A two-dimensional (2D) nanosheet of AgBiCl$_4$ (silver bismuth chloride) (uniaxial strain of +2% parallel to the shortest primitive vector) was studied in GGA-PBE, where its ionization energy equals 6.60 eV.
A two-dimensional (2D) nanosheet of ordered Sn$_{0.5}$Ge$_{0.5}$Te (+1% in-plane biaxial strain) was studied in DFT-LDA (remark: doubtful), where its ionization energy equals 4.22 eV.
A two-dimensional (2D) nanosheet of MoSTe was studied in GGA-PBEsol (remark: doubtful), where its ionization energy equals 4.49 eV.
Within rSCAN, a two-dimensional (2D) nanosheet of GeGaSbTe$_4$ (+3.6% in-plane biaxial strain) (remark: doubtful) is found to have an ionization energy of 5.49 eV.
Within DFT-LDA, a two-dimensional (2D) nanosheet of SnS$_2$ (tin(IV) sulfide) (+4.5% in-plane biaxial strain) is found to have an ionization energy of 7.14 eV.
Within WC, a two-dimensional (2D) nanosheet of PbO (lead monoxide) is found to have an ionization energy of 4.70 eV.
Within PBE+U, a sheet of HgNiCl4 is found to have an ionization energy of 7.48 eV.
A sheet of Sb2Se3 was studied in HSE06@PBE (remark: doubtful: the step to a band edge, which was taken from another method's bands, may not hold here), where its ionization energy equals 5.48 eV.
Within optB88-vdW, a sheet of SnHfS4 is found to have an ionization energy of 6.57 eV.
A two-dimensional (2D) nanosheet of GeSb$_2$Se$_2$Te$_2$ (uniaxial strain of +1.5% parallel to the shortest primitive vector) was studied in WC (remark: doubtful), where its ionization energy equals 5.82 eV.
Within DFT-LDA, a two-dimensional (2D) nanosheet of GaTe (gallium(II) telluride) is found to have an ionization energy of 5.47 eV.
A sheet of Bi2Ga2As3Br3 was studied in HSE06@PBE (remark: doubtful), where its ionization energy equals 5.93 eV.
Within HSE, a sheet of B2PN (+1.6% uniaxial strain along a shortest lattice vector, other dimensions held) is found to have an ionization energy of 5.70 eV.
Within SCAN, a two-dimensional (2D) nanosheet of Hf$_2$TiS$_5$Se (in the Hf$_2$ZrS$_5$Se lattice) is found to have an ionization energy of 6.42 eV.
A sheet of Zr2SSe3 was studied in GGA-PBEsol, where its ionization energy equals 6.42 eV.
A two-dimensional (2D) nanosheet of TiZr$_2$S$_6$ (titanium zirconium sulfide) (ε$_{yy}$ = +2.4%, other strain components zero, y in-plane and ⊥ shortest lattice vector) was studied in HSE03, where its ionization energy equals 6.63 eV.
A two-dimensional (2D) nanosheet of ordered GeSe$_{0.5}$S$_{0.5}$ was studied in GGA-PBE, where its ionization energy equals 4.29 eV.
A two-dimensional (2D) nanosheet of HAlO$_2$ (uniaxially strained in-plane by +2.4%, normal to a shortest lattice vector) was studied in GGA-PBE, where its ionization energy equals 5.79 eV.
A sheet of ZrSSe was studied in WC, where its ionization energy equals 5.76 eV.
Within DFT-LDA, a two-dimensional (2D) nanosheet of ordered In$_{0.375}$Ga$_{0.625}$Se (remark: doubtful) is found to have an ionization energy of 5.98 eV.
A two-dimensional (2D) nanosheet of SnBiSbTe$_4$ (-1% in-plane biaxial strain) was studied in GGA-PBE, where its ionization energy equals 4.83 eV.
Within optB88-vdW, a two-dimensional (2D) nanosheet of TiSnS$_4$ (titanium tin sulfide) (in the ZrSnS$_4$ lattice) is found to have an ionization energy of 6.75 eV.
Within rev-vdW-DF2, a sheet of SnSSe (+1.5% uniaxial strain in its plane, at right angles to a shortest lattice vector) is found to have an ionization energy of 6.32 eV.
Within DFT-LDA, a two-dimensional (2D) nanosheet of PbSe (lead(II) selenide) (+1% in-plane biaxial strain) is found to have an ionization energy of 4.70 eV.
A two-dimensional (2D) nanosheet of In$_5$GaSe$_6$ (indium gallium selenide) (+0.75% in-plane biaxial strain) was studied in r²SCAN (remark: doubtful), where its ionization energy equals 6.15 eV.
Within GGA-PBEsol, a two-dimensional (2D) nanosheet of PtPdS$_4$ (platinum palladium sulfide) (+1.5% in-plane biaxial strain) is found to have an ionization energy of 6.25 eV.
A two-dimensional (2D) nanosheet of ZrS$_2$ (zirconium(IV) sulfide) (uniaxial strain of +4% parallel to the shortest primitive vector) was studied in DFT-LDA, where its ionization energy equals 6.47 eV.
A two-dimensional (2D) nanosheet of Sb$_2$S$_3$ (antimony sulfide) (uniaxial strain of +4.8% parallel to the shortest primitive vector) was studied in DFT-LDA, where its ionization energy equals 5.79 eV.
A two-dimensional (2D) nanosheet of ordered In$_{0.5}$Ga$_{0.5}$Se was studied in revTPSS (remark: doubtful), where its ionization energy equals 5.93 eV.
A two-dimensional (2D) nanosheet of MnCl$_2$ (manganese chloride) was studied in GGA-PBEsol (remark: not the ground state), where its ionization energy equals 6.09 eV.
Within RPBE, a two-dimensional (2D) nanosheet of SnPtS$_2$Se$_2$ (+2.4% in-plane biaxial strain) (remark: doubtful) is found to have an ionization energy of 5.99 eV.
A two-dimensional (2D) nanosheet of BiSbGa$_2$Te$_6$ (+6% in-plane biaxial strain) was studied in WC (remark: doubtful), where its ionization energy equals 5.31 eV.